Computed values

magnesium zinc cadmium oxide Mg₂Zn₂CdO₅ (Cm, No. 8)
functional: DFT-LDA
electron effective mass: 0.20 electron masses

Mg₂PCl (P6̄m2, No. 187)
functional: DFT-LDA
electron effective mass: 0.26 electron masses

yttrium lutetium aluminum oxide Y₃Lu₂AlO₉ (P31m, No. 157)
functional: GGA-PBEsol
remark: doubtful
electron effective mass: 0.46 electron masses

lithium barium palladium hydride LiBaPdH₃ (P6₃/mmc, No. 194)
functional: WC
electron effective mass: 0.38 electron masses

β-H₂NiO₂, freestanding sheet, 2 layers thick
functional: r²SCAN
electron effective mass: 0.72 electron masses

BaSrHf2O6 (Fm-3m)
functional: GGA-PBEsol
electron effective mass: 0.46 electron masses

SnPbZrTiO₆ (Pmm2, No. 25)
functional: DFT-LDA
remark: doubtful
electron effective mass: 0.49 electron masses

Rb₄B₄Se₉S₃ (P1, No. 1)
functional: GGA-PBEsol
remark: doubtful
electron effective mass: 1.05 electron masses

GeSb₂SeTe₃ (R3m, No. 160)
functional: rev-vdW-DF2
remark: doubtful: the gap is so narrow that the bands may be inverted
electron effective mass: 0.12 electron masses

Mg₂TiGeO₆ (R3, No. 146)
functional: r²SCAN
electron effective mass: 1.53 electron masses

ScTaO4 (I-4m2)
functional: mBJ
remark: doubtful
electron effective mass: 0.64 electron masses

cadmium tungsten nitride Cd₃WN₄ (Pmn2₁, No. 31)
functional: DFT-LDA
electron effective mass: 0.76 electron masses

BeZn2S3 (P3m1)
functional: r²SCAN
remark: doubtful
electron effective mass: 0.24 electron masses

Pb₄Sn₂SeSTe₄ (Cm, No. 8)
functional: GGA-PBE
electron effective mass: 0.15 electron masses

ordered Na₀.₅Li₀.₅Se (P3m1, No. 156)
functional: revPBE
electron effective mass: 0.21 electron masses

Li₂ZnGe₂O₆ (P2, No. 3)
functional: RPBE
electron effective mass: 0.41 electron masses

TaNbAs₂O₁₀ (P4mm, No. 99)
functional: DFT-LDA
electron effective mass: 0.75 electron masses

InGa₂Al₃As₂P₄ (P1, No. 1)
functional: r²SCAN
remark: doubtful
electron effective mass: 0.36 electron masses

ordered Cs₁.₅Rb₀.₅Se₃ (Cm, No. 8)
functional: GGA-PBE
electron effective mass: 0.52 electron masses

thenardite (Na₂SO₄)
functional: mBJ
electron effective mass: 0.65 electron masses

magnesium beryllium oxide MgBe₃O₄ (P3m1, No. 156)
functional: GGA-PBE
electron effective mass: 0.66 electron masses

ordered Sc₀.₅In₀.₅N (C2/m, No. 12)
functional: vdW-DF2
remark: doubtful
electron effective mass: 0.18 electron masses

scandium tantalum niobium oxide Sc₂TaNbO₈ (Cm, No. 8)
functional: r²SCAN
remark: doubtful
electron effective mass: 1.97 electron masses

Al₄Sb₂AsBi (I4̄2m, No. 121)
functional: GGA-PBE
electron effective mass: 0.06 electron masses

ZrPt2Se2S4, sheet
functional: r²SCAN
electron effective mass: 0.85 electron masses

Th2Se3S3 (Pm)
functional: mBJ
electron effective mass: 0.68 electron masses

ordered BiBr₀.₅I₂.₅ (Cm, No. 8)
functional: PBEsol+D3(BJ)
electron effective mass: 0.37 electron masses

2H-SnS₂ (P3̄m1, No. 164), freestanding sheet, 2 layers thick
functional: DFT-LDA
electron effective mass: 0.37 electron masses

InAlO3 (R3m)
functional: r²SCAN
electron effective mass: 0.29 electron masses

ordered Ti₀.₅Zr₀.₅O₂ (P2₁/c, No. 14)
functional: GGA-PBEsol
electron effective mass: 0.93 electron masses

ordered In₀.₅Ga₀.₅S (P3̄m1, No. 164), freestanding sheet, 1L
functional: PBE+D3(BJ)
electron effective mass: 0.22 electron masses

ordered Sc₀.₆Al₀.₄N (Immm, No. 71)
functional: DFT-LDA
electron effective mass: 0.31 electron masses